First-principles data

HSE06 ΔSCF on r²SCAN geometries gives an O atom (neighbours Ga at 1.84 Å (which has 3 O), In at 2.12 Å (5 O), In at 2.13 Å (6 O); 2.94 Å from the defect) at an O vacancy (charge 0; the missing O was bonded to 2 Ga and 1 Zn; nearest metals Zn at 1.3 Å, Ga at 1.6 Å, Ga at 1.7 Å, Ga at 3.5 Å and In at 3.8 Å) in low-density amorphous structure of InGaZnO4 at 4.75 grams per cubic centimetre (remark: not checked against measurements; a learned potential made the glass) an O 1s core-level binding energy shift relative to the O average in the defect-free film of -0.11 eV. r²SCAN ΔSCF on HSE06 geometries predicts that an O atom (bonded to 3 Al at 1.77 to 1.94 Å; 4.7 Å from the defect's centre; 3.6 Å into the amorphous Al2O3 from the interface) at an O vacancy with added 2 H (charge +4; 0.1 Å into the amorphous InGaZn4O7 from the interface) in a stack of amorphous Al2O3 on amorphous InGaZn4O7 (remark: atoms' shifts narrowly missed their lab check; one small model of the interface; includes a wider rearrangement of the stack; the passivant doesn't stay bonded at the defect; includes this model's interface dipole) has an O 1s core-electron binding energy shift (ΔCEBE), zeroed at the interior average of the amorphous InGaZn4O7 film without the defect of 1.39 eV. HSE06 ΔSCF on r²SCAN+rVV10 geometries predicts that an O atom (bonded to C and Al, and to Si of the surface) of intact adsorbed AlMe2(OiPr) on dehydrated amorphous SiO2 with strained, exposed Si sites and 1.4 free OH/nm² (surface concentration Γ = 0.69 nm⁻²) (remark: not checked against measurements; one small patch, and a learned potential made the glass; the surface is metastable, as it has a lower form; at best metastable, as a reacted form is lower) has an O 1s core-electron binding energy shift (ΔCEBE) from O bonded to both C and Al in an isolated (CH3)2AlOCH(CH3)2 molecule of 2.10 eV. HSE06 ΔSCF on r²SCAN+rVV10 geometries gives an O atom (in CH3O3S; bonded to S, and to Al of the surface; accepting an H bond from O) of the adsorbed product of the step OH* + MeSO3H → O3SMe* + H2O on hydroxylated α-Al2O3 (0001) facet with bridge-bonded OH at a surface concentration of 15.3/nm² (surface concentration Γ = 0.73 nm⁻²) (remark: not checked against measurements; the product may have lower forms) a ΔBE(O 1s) relative to gas-phase MeSO3H (O bonded to S) of -1.90 eV. HSE06 ΔSCF on r²SCAN geometries predicts that an O atom (neighbours Ga at 1.86 Å (which has 4 O), Zn at 2.01 Å (4 O), In at 2.11 Å (6 O)) in a-In–Ga–Zn–O with cation ratio In:Ga:Zn = 2:2:1 (quenched structure 2, no defects) (remark: not checked against measurements; a learned potential made the glass) has an O 1s core-level binding energy shift relative to the O average in the defect-free film of -0.30 eV. PBEsol ΔSCF on r²SCAN geometries predicts that a vacancy of O in HfZrO4 in Pc (polar orthorhombic phase, Hf and Zr in alternate (001) planes, charge -2, on the O site with 2 Hf at 2.13 to 2.25 Å and 2 Zr at 2.13 to 2.26 Å, atom: O with 1 Hf at 2.08 Å and 2 Zr at 2.11 to 2.23 Å, 4.2 Å from the defect) (remark: such values missed their lab check) has an O 1s core-level shift relative to the same site in the perfect crystal of -0.63 eV and an O 1s XPS chemical shift vs. the mean of all oxygen sites in the defect-free crystal of -0.85 eV. PBEsol ΔSCF on HSE06 geometries predicts that an O atom (bonded to 2 Si at 1.62 Å with an angle of 148°; 5.5 Å into the amorphous SiO2 from the interface) in a stack of SiO2 on Si(001) under 1.5% biaxial tension (remark: atoms' shifts narrowly missed their lab check; one small model of the interface) has an E_B − ⟨E_B⟩ for O 1s (average taken inside the amorphous SiO2) of 0.06 eV, an initial-state O 1s core-level shift with respect to the average line position inside the a-SiO2 of 0.03 eV and a final-state screening component of the O 1s XPS shift from the mean line in the bulk-like region of the amorphous SiO2 of 0.03 eV. PBEsol ΔSCF on r²SCAN geometries gives interstitial O in baddeleyite-type hafnium(IV) oxide (charge -2, atom: O with 3 Hf at 2.07 to 2.17 Å and 5 O at 2.34 to 2.60 Å, part of the defect) (remark: such values missed their lab check) an O 1s XPS chemical shift vs. the mean of all oxygen sites in the defect-free crystal of -1.43 eV.